formula & symmetry & case & method & calculated energy gap [eV] \\
\hline
indium gallium aluminum antimonide In2Ga2AlSb5 & C222_1, no. 20 & -0.5% (001) biaxial strain & HSE06 hybrid DFT & 0.76 \\
Co4Pt5Cd intermetallic & P4/mmm, no. 123 & in the unit cell of Co4Pt5Zn & HSE06 hybrid DFT & 0.00 \\
NbPbCaNaO6 & F-43m, no. 216 & - & HSE06 hybrid DFT & 3.66 \\
Ga2PN & Pmc2_1, no. 26 & - & HSE06 hybrid DFT & 0.99 \\